formula  case  method  remark  log10 of the ZPE-corrected reverse rate constant in s⁻¹ at 125 °C  log10 of the ZPE-corrected reverse rate constant in s⁻¹ at 400 °C
silicon dangling bond with two Si neighbors and one O neighbor, near the interface between Si(001) and SiO2  1.2 Å into the Si from interface 1, total charge 0, reaction: Si-H + H2O → Si-OH + H2  HISS + transition-state theory with a kT/h prefactor  one path at one site in one model; the products have a lower arrangement; not checked against measurements  -2.9  3.8
a Si dangling bond (backed by two C and one N) near the interface of nitrided SiO2 on 4H-SiC(11-20)  0.6 Å into the 4H-SiC from interface 2, total charge -1, reaction: Si-H → H in one of that atom's back bonds  r2SCAN + transition-state theory with a kT/h prefactor  one path at one site in one model; the bonds that change differ from those named; the same calculation in HSE06 missed its lab check  10.7  11.8
O vacancy near the amorphous Al2O3/amorphous InGaZnO4 interface  0.2 Å into the amorphous InGaZnO4 from interface 1, total charge +1, reaction: H in the O vacancy → the vacancy + H on a nearby anion  HSE06 + transition-state theory with a kT/h prefactor  one path at one site in one model; the products have a lower arrangement; not checked against measurements  -0.5  5.2
an O vacancy near the interface of amorphous Al2O3 on bixbyite In2O3(001)  2.4 Å into the bixbyite In2O3 from interface 1, total charge +1, reaction: H in the O vacancy → the vacancy + H on a nearby anion  HISS + transition-state theory with a kT/h prefactor  one path at one site in one model; the products have a lower arrangement; not checked against measurements  3.6  7.6
SiO2 on pseudomorphic Si0.75Ge0.25(001) with the in-plane lattice constant of Si  Si dangling bond (backed by two Si and one Ge, a centre of the Pb family) near the interface, 0.9 Å into the Si0.75Ge0.25 from interface 1, total charge 0, reaction: Si• + NH3 → Si-NH2 + H  HSE06 + transition-state theory with a kT/h prefactor  one path at one site in one model; the bonds that change differ from those named; the released atom ends up bonded, not free; may include a change elsewhere in the stack; the products have a lower arrangement; not checked against measurements  6.5  9.4
O vacancy near the amorphous Al2O3/amorphous In3GaZn2O8 interface  1.3 Å into the amorphous Al2O3 from interface 1, total charge +1, reaction: H in the O vacancy → the vacancy + H on a nearby anion  r2SCAN + transition-state theory with a kT/h prefactor  one path at one site in one model; an end point may not be fully relaxed; not checked against measurements  1.1  6.2
vacant O site near the boundary between non-crystalline SiO2 and non-crystalline InGaZnO4 (model 2)  1.2 Å into the amorphous InGaZnO4 from interface 1, total charge +1, reaction: H in the O vacancy → the vacancy + H on a nearby anion  HISS + transition-state theory with a kT/h prefactor  one path at one site in one model; the products have a lower arrangement; not checked against measurements  5.5  8.7
Si dangling bond back-bonded to two Si and one O near the interface of the HfO2/SiO2/Si(001) stack  0.5 Å into the Si from interface 4, the lower (001) face of Si against SiO2, total charge 0, reaction: Si• + H2O → Si-OH + H  HISS + transition-state theory with a kT/h prefactor  one path at one site in one model; the released atom ends up bonded, not free; not checked against measurements  -8.1  0.7
host Ga-O bond close to the interface of an amorphous Al2O3 film on amorphous InGa3Zn2O8  0.9 Å into the amorphous InGa3Zn2O8 from interface 2, total charge 0, reaction: Ga-O + H2O → Ga-OH + H-O  r2SCAN + transition-state theory with a kT/h prefactor  one path at one site in one model; not checked against measurements  3.3  7.5